Mg2Cd4Se2S3Te [Cm] by SevenNet-l3i5+D3(BJ) (machine-learned potential) -> volume 26.9 Å³ per atom
AlB4N5 [I-4m2], (100) plane strained biaxially by -1% by HSE06+BSE -> binding energy of the lowest direct exciton 0.378 eV, refractive index at 589 nm with excitons 2.145